When ordered Ga0.5Al0.5N (Pmm2) is calculated with r2SCAN meta-GGA, the crystallographic density D_x is 4.752 g/cm³, the mean nearest-neighbour (NN) spacing is 1.906 Å, the lattice constant a is 3.135 Å, the lattice parameter b is 9.410 Å, the lattice constant c is 4.432 Å and the ⟨d⟩ from the N site to its 4 NNs is 1.920 Å.
When La4Sc2O9 (P3m1) is calculated with DFT (PBEsol), the crystallographic density D_x is 6.097 g/cm³, the mean nearest-neighbour (NN) spacing is 2.252 Å, the lattice constant a is 3.768 Å, the lattice constant c is 17.48 Å and the ⟨d⟩ from the Sc site to its 4 NNs is 2.141 Å.